DFT results

CsSbO2 (space group C2/c) by DFT-HSE06 -> formation energy -1.5 eV/atom
HfPtCuSi2 (space group I-4m2) by r2SCAN+rVV10 -> formation energy -0.7 eV/atom
Ru1 Ti4 (space group No. 166) by DFT (LDA) -> formation energy -0.3 eV/atom
Li3 Te2 (space group No. 99) by DFT-HSE06 -> formation energy -0.8 eV/atom